interstitial Cu at the Σ5 (310)[001] symmetric tilt grain boundary in diamond-cubic Si, charge 0, one solute atom per 0.94 nm² by DFT (r2SCAN) (remark: not checked against measurements) → segregation energy from an interstitial site in bulk Si (negative if bound) (most stable site) -0.37 eV